formula	symmetry	method	remark	energy of mixing ΔE_mix (reference states: Al2PAs and Ga2PAs, both in space group Pmn21) [meV per atom]
AlGaPAs	Pm	AM05	doubtful: it includes the strain energy of another functional's geometry	4.616
AlGa3P2As2	No. 6	AM05	doubtful: it includes the strain energy of another functional's geometry	-0.485